Calculated properties

lithium magnesium phosphate [Pnma] was studied in r²SCAN+D4, where its energy of formation equals -2.81 eV per atom. Within vdW-DF-cx, chalcopyrite copper aluminum disulfide is found to have an energy of formation of -0.85 eV per atom.